First-principles data

- 4H-SiC, Er at the Si position ($\mathrm{Er_{Si}}$), site 2a, first coordination shell 4 × C, average site–C distance 1.88 Å: DD-RSH-CAM nearest-neighbor Er-C distance (charge state +1) 2.21 Å, off-centre displacement of the Er atom at charge +1 0.22 Å, nearest-neighbor Er-C distance (charge state 0) 2.19 Å, off-centre displacement of the Er atom at charge 0 0.19 Å, nearest-neighbor Er-C distance (charge state -1) 2.21 Å, off-centre displacement of the Er atom at charge -1 0.06 Å